First-principles data

crystal  space group  functional  result
monoclinic K3 O8 P2 Sm1  #11  DFT-r2SCAN  elastic stiffness C44 18.2 GPa; elastic stiffness C55 32.3 GPa; elastic stiffness C66 24.4 GPa; elastic stiffness C15 2.7 GPa; elastic stiffness C25 4.5 GPa; elastic stiffness C35 3.7 GPa
triclinic Ca5Ti2N6 (calcium titanium nitride)  #2  DFT-r2SCAN  elastic stiffness C24 1.2 GPa; elastic stiffness C25 12.5 GPa; elastic stiffness C26 -22.8 GPa; elastic stiffness C34 -14.5 GPa; elastic stiffness C35 -5.8 GPa; elastic stiffness C36 -3.3 GPa
orthorhombic Ag2ZnI4 (silver zinc iodide)  #31  r2SCAN+rVV10  elastic stiffness C11 21.1 GPa; elastic stiffness C12 15.7 GPa; elastic stiffness C13 12.2 GPa; elastic stiffness C22 30.6 GPa; elastic stiffness C23 14.4 GPa; elastic stiffness C33 37.8 GPa
Ta4Nb4Au  I4/mmm  DFT-r2SCAN  elastic stiffness C11 269 GPa; elastic stiffness C12 173 GPa; elastic stiffness C13 156 GPa; elastic stiffness C33 256 GPa; elastic stiffness C44 69.6 GPa; elastic stiffness C66 75.3 GPa
monoclinic Cs6GaSb3 (cesium gallium antimonide)  #11  r2SCAN+rVV10  elastic stiffness C44 9.3 GPa; elastic stiffness C55 11.4 GPa; elastic stiffness C66 7.3 GPa; elastic stiffness C15 -2.0 GPa; elastic stiffness C25 0.9 GPa; elastic stiffness C35 0.3 GPa
Ba2NiPtN  P4/mmm  DFT-r2SCAN  elastic stiffness C11 120 GPa; elastic stiffness C12 39.4 GPa; elastic stiffness C13 30.1 GPa; elastic stiffness C33 220 GPa; elastic stiffness C44 16.7 GPa; elastic stiffness C66 28.8 GPa
orthorhombic intermetallic Y3In5  #63  DFT-r2SCAN  elastic stiffness C11 107 GPa; elastic stiffness C12 47.9 GPa; elastic stiffness C13 43.5 GPa; elastic stiffness C22 106 GPa; elastic stiffness C23 32.8 GPa; elastic stiffness C33 108 GPa
orthorhombic intermetallic Zr2Pd2Au  #63  DFT-r2SCAN  elastic stiffness C44 35.7 GPa; elastic stiffness C55 53.2 GPa; elastic stiffness C66 46.0 GPa
monoclinic intermetallic CaLa2Ru  #11  DFT-r2SCAN  elastic stiffness C46 4.0 GPa
Ca4Se3S  P4/mmm  r2SCAN+rVV10  elastic stiffness C11 105 GPa; elastic stiffness C12 42.4 GPa; elastic stiffness C13 20.0 GPa; elastic stiffness C33 128 GPa; elastic stiffness C44 31.1 GPa; elastic stiffness C66 53.7 GPa
orthorhombic B1 O4 Sc1 Sr1  #62  DFT-r2SCAN  elastic stiffness C11 255 GPa; elastic stiffness C12 87.2 GPa; elastic stiffness C13 87.3 GPa; elastic stiffness C22 173 GPa; elastic stiffness C23 54.5 GPa; elastic stiffness C33 226 GPa
cubic Ba4MgSn3O12 (barium magnesium tin oxide)  #229  DFT-r2SCAN  elastic stiffness C11 229 GPa; elastic stiffness C12 82.5 GPa; elastic stiffness C44 64.9 GPa
monoclinic C1 Ca2 Co2 Ge2  #12  DFT-r2SCAN  elastic stiffness C46 9.2 GPa
orthorhombic HfTa2C3 (hafnium tantalum carbide)  #71  DFT-r2SCAN  elastic stiffness C44 196 GPa; elastic stiffness C55 273 GPa; elastic stiffness C66 197 GPa
tetragonal MnAl2Te4 (manganese aluminum telluride)  #121  r2SCAN+rVV10  elastic stiffness C11 52.8 GPa; elastic stiffness C12 36.2 GPa; elastic stiffness C13 23.3 GPa; elastic stiffness C33 45.7 GPa; elastic stiffness C44 20.5 GPa; elastic stiffness C66 32.8 GPa
rhombohedral intermetallic La2Mg7  #166  DFT-r2SCAN  elastic stiffness C11 61.6 GPa; elastic stiffness C12 26.7 GPa; elastic stiffness C13 22.4 GPa; elastic stiffness C33 76.1 GPa; elastic stiffness C44 24.3 GPa; elastic stiffness C14 1.2 GPa
cubic AuBiSb (gold bismuth antimonide)  #198  r2SCAN+rVV10  elastic stiffness C11 125 GPa; elastic stiffness C12 58.6 GPa; elastic stiffness C44 21.2 GPa
tetragonal Y2PdPt3Ge4 (yttrium palladium platinum germanide)  #115  DFT-r2SCAN  elastic stiffness C11 187 GPa; elastic stiffness C12 98.8 GPa; elastic stiffness C13 133 GPa; elastic stiffness C33 183 GPa; elastic stiffness C44 43.9 GPa; elastic stiffness C66 19.7 GPa
Ba3GaS4Br  Pnma  r2SCAN+rVV10  elastic stiffness C44 27.4 GPa; elastic stiffness C55 22.5 GPa; elastic stiffness C66 20.6 GPa
YVPt6  P4/mmm  DFT-r2SCAN  elastic stiffness C11 303 GPa; elastic stiffness C12 177 GPa; elastic stiffness C13 167 GPa; elastic stiffness C33 305 GPa; elastic stiffness C44 106 GPa; elastic stiffness C66 114 GPa
monoclinic La2AgF8 (lanthanum silver fluoride)  #12  DFT-r2SCAN  elastic stiffness C11 117 GPa; elastic stiffness C12 52.7 GPa; elastic stiffness C13 -3.0 GPa; elastic stiffness C22 125 GPa; elastic stiffness C23 -5.9 GPa; elastic stiffness C33 69.8 GPa
Tutton salt Tl2Mg(SO4)2·6H2O  -  DFT-r2SCAN  elastic stiffness C11 37.7 GPa; elastic stiffness C12 21.0 GPa; elastic stiffness C13 22.9 GPa; elastic stiffness C22 46.0 GPa; elastic stiffness C23 15.5 GPa; elastic stiffness C33 44.8 GPa
tetragonal intermetallic LaMg12  #139  DFT-r2SCAN  elastic stiffness C11 93.2 GPa; elastic stiffness C12 7.7 GPa; elastic stiffness C13 22.3 GPa; elastic stiffness C33 70.1 GPa; elastic stiffness C44 31.9 GPa; elastic stiffness C66 25.6 GPa
stibivanite-2O (VSb2O5)  -  r2SCAN+U  elastic stiffness C11 108 GPa; elastic stiffness C12 -11.0 GPa; elastic stiffness C13 23.8 GPa; elastic stiffness C22 94.9 GPa; elastic stiffness C23 5.4 GPa; elastic stiffness C33 29.3 GPa